Simulation summary

Si(111) with a full layer of Cl, one on each top Si atom, etch step F(g) → F (on its neighbour Si), with the surface's Si-Si parted (the first reaction of F• near the Si-Si back bond of (*Si)2SiCl2; once the site has reacted with 1 Cl2), 1.15 nm² supercell; r2SCAN+rVV10 (remark: an adsorbed atom starts beneath the surface; includes the strain of a crowded layer; its electronic state is in doubt; the etchant has already bound at the start; the saddle may be that of another motion); zero-point energy (ZPE) contribution to the barrier height, relative to the path's starting point -0.04 eV; ΔZPE‡ (separated reactants → TS) 0.02 eV
α-cristobalite SiO2(101) with 4.9 single silanols per nm², reaction O-H* + Mn(EtCp)2 → O-Mn(EtCp)* + EtCpH (first ligand exchange), 1.63 nm² cell; r2SCAN+rVV10; zero-point energy correction to the activation energy from the adsorbed state -0.19 eV